When FeCo₂Al₃ in I4/mmm is calculated with HSE06, the cell volume per atom is 11.2 Å³ per atom.
We ran PET-OMAD-S (machine-learned potential) on Na₂PtC₆N₆ in P3̄1m (+1.5% biaxial strain in the (0001) plane) and found that its total energy per atom referenced to zero strain is 0.475 meV atom⁻¹ and its mean biaxial stress (tension positive) is 0.311 GPa.